Simulation summary

ZrSi2CGe2 (Imm2), -1.5% biaxial strain parallel to (100) | PBEsol | average volume per atom 18.1 Å^3/atom